Computed values

compound, symmetry, experimental value, functional, remark, result
MnWP2, P63/mmc, -, PET-OMat-S (machine-learned potential), -, K0 166 GPa
Zr3Hf3GeSi2, P-62m, -, DFT (PBEsol), -, N(E) within ~0.2 eV of EF 0.585 states/eV per atom
C4H10N2S4, P21/c, -, r²SCAN+D3(BJ), -, mean atomic volume 12.2 Å^3/atom
Nb4CoPtAl6, P-3m1, -, DFT (PBEsol), -, N(E) within ~0.4 eV of EF 0.566 states/eV per atom
CsMgZn3As3, Pmm2, -, DFT (PBEsol), without LO-TO splitting, highest phonon wavenumber at q = 0 (without LO–TO splitting) 307 cm⁻¹
LuTaO4, Cmc21, LuTaO4 (phase not stated): density 9.75 g/cm³, DFT (r2SCAN), -, cell parameter a 3.819 Å; unit-cell parameter b 15.31 Å; c 5.360 Å; calculated density 8.900 g cm⁻³; mean nearest-neighbour distance 1.994 Å
CdCr2SnO6, R3, -, DFT (r2SCAN), -, E_f -1.98 eV atom⁻¹
AgCu3S2, R-3m, -, DFT (PBEsol), -, N(E) within ~0.2 eV of EF 0.101 states/eV per atom